Simulation summary

Q: What does r²SCAN+rVV10 give for Pm-3m SrMnO3(100) on P63mc ZnO(11-20)?
A: The work of separation is 2.84 J/m^2, the minimum atom–atom distance between film and substrate is 1.85 Å and the interface dipole is 0.502 eV.

Q: What does r²SCAN+rVV10 give for IrO2 (110) grown on Mg3NF3 (100) (remark: this method failed a lab check: work of separation)?
A: The work of separation is 1.63 J/m^2.

Task: estimate the r²SCAN+rVV10 result for TiB2 (10-12) grown on AuSn4 (110).
Answer: work of separation 2.55 J/m^2, minimum atom–atom distance between film and substrate 2.64 Å and contact potential difference (CPD) -0.957 eV

Task: estimate the r²SCAN+rVV10 result for V2AlC (0001) grown on MoSi2 (110).
Answer: work of separation 4.98 J/m^2, minimum atom–atom distance between film and substrate 2.40 Å and contact potential difference (CPD) 0.654 eV

Task: estimate the r²SCAN+rVV10 result for rhombohedral CuAlO2 (01-12) grown on ZnRh2O4 (110).
Answer: work of separation 1.49 J/m^2, minimum atom–atom distance between film and substrate 1.81 Å and interface dipole -0.529 eV

Q: What does r²SCAN+rVV10 give for R-3m KSmS2(10-14) on P-4m2 Si3Ge(210) [diamond structure (310)]?
A: The work of separation is 0.712 J/m^2, the minimum atom–atom distance between film and substrate is 2.24 Å and the interface dipole is -1.14 eV.

Q: What does r²SCAN+rVV10 give for Ag (110) grown on LaTaO4 (100) (remark: this method failed a lab check: work of separation)?
A: The work of separation is 0.907 J/m^2.

Task: estimate the r²SCAN+rVV10 result for the interface between Ti (0001) and rock salt-type KCl (110) (remark: this method failed a lab check: a work of adhesion's change between two substrates).
Answer: work of separation 0.750 J/m^2, work of adhesion (limited to the metal's work of cohesion) 0.752 J/m^2 and θc 133 degrees

Task: estimate the r²SCAN+rVV10 result for bilayer YCBr.
Answer: work of separation 0.226 J/m^2, interlayer shear force constant per unit area 10.6 GPa/nm and gap between the layers' outermost nuclei 3.16 Å

Q: What does r²SCAN+rVV10 give for Cu (100) grown on Ag2ZnSnS4 (001) (remark: this method failed a lab check: work of separation)?
A: The work of separation is 1.47 J/m^2.

Q: What does r²SCAN+rVV10 give for TiO2 (101) (P4_2/mnm) grown on BaMoO4 (101)?
A: The work of separation is 0.853 J/m^2, the minimum atom–atom distance between film and substrate is 1.94 Å and the interface dipole is 2.26 eV.

Task: estimate the r²SCAN+rVV10 result for Cr3Si (110) grown on MoO3 (100) (remark: this method failed a lab check: work of separation).
Answer: work of separation 2.73 J/m^2

Task: estimate the r²SCAN+rVV10 result for IrGe4 (0001) grown on NbTe2 (20-1).
Answer: work of separation 0.966 J/m^2, minimum atom–atom distance between film and substrate 2.58 Å and contact potential difference (CPD) -0.414 eV

Q: What does r²SCAN+rVV10 give for Ta2Ni (101) grown on cubic TaN (100), lattice match 2?
A: The work of separation is 4.15 J/m^2, the minimum atom–atom distance between film and substrate is 2.03 Å and the contact potential difference (CPD) is 1.43 eV.

Task: estimate the r²SCAN+rVV10 result for Cmcm Ta3N5(001) on Cmcm InBr(111).
Answer: work of separation 1.11 J/m^2, minimum atom–atom distance between film and substrate 2.39 Å and interface dipole -1.31 eV

Task: estimate the r²SCAN+rVV10 result for Ca3BiN (110) grown on GaAs (110).
Answer: work of separation 0.615 J/m^2, minimum atom–atom distance between film and substrate 2.88 Å and interface dipole -1.90 eV

Task: estimate the r²SCAN+rVV10 result for Pt(111) on InTaO4(010) (wolframite structure) (remark: this method failed a lab check: a work of adhesion's change between two substrates).
Answer: work of separation 1.49 J/m^2, work of adhesion (limited to the metal's work of cohesion) 1.49 J/m^2 and θc 107 degrees

Task: estimate the r²SCAN+rVV10 result for ZrH2 (101) grown on TiN (100).
Answer: work of separation 2.05 J/m^2, minimum atom–atom distance between film and substrate 1.98 Å and contact potential difference (CPD) 0.922 eV

Q: What does r²SCAN+rVV10 give for SrTe (100) grown on Sr4P2O (001)?
A: The work of separation is 0.987 J/m^2, the minimum atom–atom distance between film and substrate is 3.13 Å and the interface dipole is 0.890 eV.

Task: estimate the r²SCAN+rVV10 result for NiSi2 (111) grown on Ru (0001), lattice match 2.
Answer: work of separation 4.05 J/m^2, minimum atom–atom distance between film and substrate 2.28 Å and contact potential difference (CPD) -0.679 eV

Q: What does r²SCAN+rVV10 give for Pnma Pt3Ge2(001) on Pm-3n Nb3Pt(111)?
A: The work of separation is 4.29 J/m^2, the minimum atom–atom distance between film and substrate is 2.43 Å and the contact potential difference (CPD) is 1.01 eV.

Task: estimate the r²SCAN+rVV10 result for Cu3Ge (100) grown on body-centered cubic W (110).
Answer: work of separation 3.88 J/m^2, minimum atom–atom distance between film and substrate 2.48 Å and contact potential difference (CPD) -0.130 eV

Q: What does r²SCAN+rVV10 give for Al (111) grown on Ti (0001)?
A: The work of separation is 3.63 J/m^2, the minimum atom–atom distance between film and substrate is 2.60 Å and the contact potential difference (CPD) is -0.553 eV.

Q: What does r²SCAN+rVV10 give for Immm Nb3B4(001) on P-1 HfZrO4(001) [baddeleyite (001)] (remark: this method failed a lab check: work of separation)?
A: The work of separation is 2.55 J/m^2.